AgCu2AsTe4 [I-42m] by PET-MAD-S 1.6 (machine-learned potential) => formation enthalpy -0.06 eV per atom
Pb2SnGeP4 [I-4] by HSE06 hybrid DFT => formation enthalpy 0.13 eV per atom